Computed values

| Compound | Symmetry | Case | Theory | Remark | Result |
|---|---|---|---|---|---|
| rhombohedral barium titanate | R3m, #160 | Mn_Ti | HSE06 | less sure for a partly filled d or f shell; a charge may not be stable; the host's gap is unsure; this method missed its lab check | (2+/+) defect level above the top of the valence band 0.45 eV; (2+/+) defect level below the bottom of the conduction band 3.71 eV; (+/0) defect level above the top of the valence band 0.62 eV; donor ionization energy (+/0) 3.54 eV |
| atomic fluorine adsorbed on the Co–Si-terminated (100) surface of CoSi | - | 1.3 F/nm², most stable site | rev-vdW-DF2 | this method missed its lab check on pure metals; the clean slab may be magnetic | E_ads(F) with μ_F = E(HF, g) − ½ E(H2, g), negative if exothermic -1.17 eV |